crystal & symmetry & system & theory & remark & result \\
\hline
4H-SiC & P6$_3$mc & vanadium-on-Si substitution, 4H polytype, charge 0, spin 1/2, on the quasi-cubic site of Si, about Cs symmetry, nucleus: Si with 4 C at 1.87 to 1.89 Å, 3.09 Å from the atom with the most spin, mean of 2 alike, the lower in isotropic coupling's size of 2 such & hybrid DFT (HSE06) & - & site spin magnetisation (Voronoi-cell integration) 0.000 electrons; integrated d spin density inside the atomic PAW sphere -0.001 electrons \\
ferroelectric orthorhombic HfO$_2$ & - & ($\mathrm{F_{O}}$ + $\mathrm{Y_{Hf}}$) complex, charge +1, spin 1/2, on the O site with 3 Hf at a mean 2.10 Å, about C1 symmetry, nucleus: Hf with 7 O at 2.03 to 2.28 Å, 4.54 Å from the atom with the most spin & hybrid DFT (HSE06) & the electron may be partly the host's own & site spin magnetisation (Voronoi-cell integration) 0.001 electrons; l = 1 component of the spin population in the atom's PAW sphere 0.001 electrons; integrated d spin density inside the atomic PAW sphere -0.001 electrons \\
InP & - & ($\mathrm{Cd_{In}}$ + $\mathrm{Cd_{In}}$) complex, charge -1, spin 1/2, about C2v symmetry, nucleus: P with 3 In at 2.54 to 2.55 Å and 1 Cd at 2.58 Å, 4.14 Å from the atom with the most spin, mean of 2 alike & hybrid DFT (HSE06) & probably depends on the cell's size & site spin magnetisation (Voronoi-cell integration) 0.104 electrons; s contribution to the site's PAW-sphere spin magnetisation 0.004 electrons; l = 1 component of the spin population in the atom's PAW sphere 0.059 electrons \\
beta-Si$_3$N$_4$ & - & ($\mathrm{C_{Si}}$ + $\mathrm{Hf_{Si}}$) complex, charge -1, spin 1/2, about Cs symmetry, nucleus: Si with 4 N at 1.73 to 1.74 Å, 2.65 Å from the atom with the most spin, mean of 2 alike & PBEsol on HSE06 geometries & - & site spin magnetisation (Voronoi-cell integration) 0.018 electrons \\
wurtzite AlN & P63mc & Li on Al's site next to Ti on Al's site, charge -2, spin 1/2, about Cs symmetry, nucleus: Ti with 4 N at 1.86 to 2.16 Å, part of the defect and with the most spin & hybrid DFT (HSE06) & - & site spin magnetisation (Voronoi-cell integration) 0.883 electrons; s contribution to the site's PAW-sphere spin magnetisation 0.006 electrons; l = 1 component of the spin population in the atom's PAW sphere 0.006 electrons; integrated d spin density inside the atomic PAW sphere 0.826 electrons \\
hexagonal La$_2$O$_3$ & - & ($\mathrm{Si_{La}}$ + $\mathrm{O_{i}}$) complex, charge +2, spin 1/2, about Cs symmetry, nucleus: La with 7 O at 2.34 to 2.77 Å, 4.77 Å from the atom with the most spin & r2SCAN on HSE06 geometries & - & site spin magnetisation (Voronoi-cell integration) 0.001 electrons \\
HfSiO4 & I41/amd & B on Si's site next to P on Si's site, charge +1, spin 1/2, about Cs symmetry, nucleus: Hf with 8 O at 2.09 to 2.36 Å, 2.36 Å from the atom with the most spin & hybrid DFT (HSE06) & - & site spin magnetisation (Voronoi-cell integration) -0.009 electrons; l = 1 component of the spin population in the atom's PAW sphere -0.001 electrons; integrated d spin density inside the atomic PAW sphere -0.008 electrons \\
α-quartz SiO$_2$ & - & ($\mathrm{Hf_{Si}}$ + $\mathrm{Mg_{Si}}$) complex, charge -1, spin 1/2, about C1 symmetry, nucleus: Si with 4 O at 1.58 to 1.62 Å, 4.99 Å from the atom with the most spin & hybrid DFT (HSE06) & HSE06, which gave the structure, may spread the hole too far & site spin magnetisation (Voronoi-cell integration) 0.000 electrons \\
sinoite (Si$_2$N$_2$O) & - & ($\mathrm{Al_{Si}}$ + $\mathrm{Al_{Si}}$) complex, charge +1, spin 3/2, about C1 symmetry, nucleus: Si with 1 O at 1.61 Å and 3 N at 1.70 to 1.77 Å, 3.51 Å from the atom with the most spin & PBEsol on HSE06 geometries & not a gapped ground state in this method & site spin magnetisation (Voronoi-cell integration) 0.001 electrons \\
rutile SnO2 & P42/mnm & F on O's site next to Ga on Sn's site, charge +1, spin 1/2, about Cs symmetry, nucleus: Sn with 6 O at 2.05 to 2.09 Å, 4.86 Å from the atom with the most spin, mean of 2 alike & PBEsol on HSE06 geometries & - & site spin magnetisation (Voronoi-cell integration) -0.001 electrons \\
monoclinic ZrO$_2$ & P2$_1$/c & point defect $\mathrm{Mo_{Zr}}$, charge -1, spin 3/2, about C1 symmetry, nucleus: Mo with 6 O at 2.03 to 2.25 Å, part of the defect and with the most spin & DD-PBE0 on HSE06 geometries & - & site spin magnetisation (Voronoi-cell integration) 2.420 electrons \\
Si & - & ($\mathrm{Pt_{Si}}$ + $\mathrm{Li_{i}}$) complex, charge 0, spin 1/2, about C1 symmetry, nucleus: Si with 1 Pt at 2.34 Å, 3 Si at 2.37 to 2.38 Å and 1 Li at 2.66 Å, 2.34 Å from the atom with the most spin & r2SCAN on HSE06 geometries & the ground state is unsure & site spin magnetisation (Voronoi-cell integration) 0.001 electrons \\
C-type Y$_2$O$_3$ & - & ($\mathrm{Zr_{Y}}$ + $\mathrm{Zr_{Y}}$) complex, charge -1, spin 1/2, on the Y site with 6 O at a mean 2.28 Å and the Y site with 6 O at a mean 2.28 Å, about C1 symmetry, nucleus: Zr with 6 O at 2.16 to 2.26 Å, part of the defect and with the most spin & PBEsol on HSE06 geometries & - & site spin magnetisation (Voronoi-cell integration) 0.392 electrons \\
rutile (TiO$_2$) & - & ($\mathrm{Ga_{Ti}}$ + $\mathrm{V_{O}}$) complex, charge 0, spin 1/2, about C1 symmetry, nucleus: Ti with 6 O at 2.00 to 2.02 Å, with the most spin & PBEsol on HSE06 geometries & the defect's images may have set the spin's place & site spin magnetisation (Voronoi-cell integration) 0.384 electrons \\
HfZrO4 & Pc & Ga on Hf's site next to Si on Hf's site, polar orthorhombic phase, Hf and Zr in alternate (001) planes, charge 0, spin 1/2, about C1 symmetry, nucleus: Zr with 7 O at 2.04 to 2.33 Å, 3.45 Å from the atom with the most spin & r2SCAN on HSE06 geometries & a lower, rearranged state exists & site spin magnetisation (Voronoi-cell integration) -0.002 electrons \\
zinc-blende GaP & F-43m & O on P's site next to Si on Ga's site, charge -1, spin 1/2, about C1 symmetry, nucleus: Si with 1 O at 1.60 Å and 3 P at 2.26 to 2.36 Å, part of the defect, 3.74 Å from the atom with the most spin & DD-PBE0 on HSE06 geometries & this charge is never the stable one & site spin magnetisation (Voronoi-cell integration) 0.006 electrons \\
α-Al$_2$O$_3$ & - & ($\mathrm{F_{O}}$ + $\mathrm{F_{O}}$) complex, charge -1, spin 1/2, about C1 symmetry, nucleus: F with 3 Al at 1.83 to 2.11 Å and 1 F at 2.06 Å, part of the defect, 3.01 Å from the atom with the most spin & r2SCAN on HSE06 geometries & this charge is never the stable one & site spin magnetisation (Voronoi-cell integration) 0.000 electrons \\
C & Fd-3m & Be on C's site next to N on C's site, charge +1, spin 1, about C3v symmetry, nucleus: C with 4 C at 1.54 to 1.55 Å, 2.43 Å from the atom with the most spin, mean of 6 alike & r2SCAN on HSE06 geometries & - & site spin magnetisation (Voronoi-cell integration) 0.033 electrons \\
zinc-blende SiGe & - & point defect $\mathrm{S_{Si}}$, an ordered alloy, charge +1, spin 1/2, about Td symmetry, nucleus: Ge with 4 Si at 2.40 Å, 6.69 Å from the atom with the most spin, mean of 12 alike & DD-PBE0 on HSE06 geometries & - & site spin magnetisation (Voronoi-cell integration) 0.001 electrons \\
MgO & - & point defect $\mathrm{Zn_{Mg}}$, charge +1, spin 1/2, about D2h symmetry, nucleus: Mg with 6 O at 2.07 to 2.13 Å, 2.13 Å from the atom with the most spin, mean of 4 alike & PBEsol on HSE06 geometries & not a gapped ground state in this method & site spin magnetisation (Voronoi-cell integration) -0.002 electrons \\
Ge & - & ($\mathrm{Al_{Ge}}$ + $\mathrm{S_{Ge}}$) complex, at the measured lattice, charge 0, spin 1/2, about C3v symmetry, nucleus: Ge with 4 Ge at 2.45 to 2.46 Å, 2.45 Å from the atom with the most spin, mean of 6 alike & DD-PBE0 on HSE06 geometries & the cell is far too small for this state; sensitive to the k-mesh & site spin magnetisation (Voronoi-cell integration) 0.014 electrons \\